Computed values

According to rSCAN, a nanosheet of In3GaTe4 (-0.75% uniaxial strain along a shortest lattice vector) has a computed E_gap of 1.68 eV.

According to DFT-PBEsol, TiFe2In (space group P4/mmm) (spins up-up-down-down) has a DOS near EF (about ±0.4 eV) of 1.110 states/eV per atom, a max. atomic spin moment ms of 0.511 Bohr magnetons and a relative energy ΔE (FM start = 0) of 7.766 meV per Fe atom.

At the DFT (r2SCAN) level, Mg2ZrMnN4 (space group P2/m) shows a net magnetization of 0.38 μB per atom.

According to rVV10, C12H8AgN5S3 (space group C2) (remark: doubtful: it relaxed to a cell whose proportions differ from the given one's by over 8%) has an enthalpy of formation of 0.09 eV per atom.

According to sX-LDA, LuCuO3 (space group Pbcm) has a computed minimum direct energy gap of 2.933 eV and a median optical transition energy of 5.443 eV.

At the MEAM (force field) level, Cr2Fe (space group P-3m1) shows an average volume per atom of 11.9 Å^3/atom.

According to r2SCAN+D3(BJ), Pt3TiTeSe7 (space group Cm) (+0.8% biaxial strain in the (001) plane) has an a-axis lattice constant of 11.71 Å, a lattice parameter b of 7.449 Å, a unit-cell parameter c of 8.408 Å, a crystallographic density Dx of 7.955 g/cm^3, a mean nearest-neighbor separation of 2.498 Å and a d_min(Te–first shell) of 2.643 Å.

According to DFT-PBEsol, CdMg7S6Se2 (space group P3m1) (+1% biaxial strain in the (0001) plane) has a directionally averaged hole effective mass (harmonic mean) of 0.647 m_e, a strain energy of 1.317 meV atom⁻¹ and an avg. in-plane stress (+ = tension) of 0.938 GPa.